Calculations on a single HfSe2 sheet on a polar monolayer In2S3 substrate of the α-In2Se3 structure type (1×1 on 1×1 cells, the polar layer strained to fit, as the polar layer's dipole switches from away from HfSe2 to toward it) with HSE06-D3(BJ) on r2SCAN+rVV10 geometries (remark: not checked against measurements) yield a change in electrostatic potential difference (top vacuum minus bottom vacuum) of 3.438 V.